First-principles data

Cu3O [P42/nnm] | HSE06 | theoretical E$_{gap}$: 0.95 eV
IrPdGe [No. 62] | r²SCAN | theoretical E$_{gap}$: 0.00 eV
PtSiP [No. 14] | r²SCAN | theoretical E$_{gap}$: 0.32 eV
Cs4Cd2GeSiTe8 [P-42m] | HSE06 | theoretical E$_{gap}$: 1.64 eV
Ti16Co13 [I-43m] | r²SCAN | theoretical E$_{gap}$: 0.00 eV
LaMg$_5$Sb$_9$Se$_9$S$_{11}$ [No. 8] | HSE06 | theoretical E$_{gap}$: 1.93 eV
LaAgSe$_2$ [No. 113] | r2SCAN+rVV10 | theoretical E$_{gap}$: 1.41 eV
La$_4$Nd$_2$O$_9$ [No. 12] | HSE06 (remark: 4f levels left out) | theoretical E$_{gap}$: 4.89 eV
RbSbTeSe [No. 1] | r2SCAN+rVV10 | theoretical E$_{gap}$: 1.06 eV
CdZnGeSiAs4 [I-4] | r²SCAN | theoretical E$_{gap}$: 0.65 eV
MgCN$_2$ [No. 166] | DD-r2SCANH | theoretical E$_{gap}$: 6.59 eV
K$_4$Ni$_3$Si$_{12}$P$_8$ [No. 223] | DD-RSH-CAM | theoretical E$_{gap}$: 0.55 eV